Simulation summary

Calculations on L10 CuPd (P4/mmm) with LAK (remark: doubtful: it includes the strain energy of another functional's geometry) yield a mixing enthalpy (reference states: Pd and Cu, both in space group Fm-3m) of -150.0 meV per atom.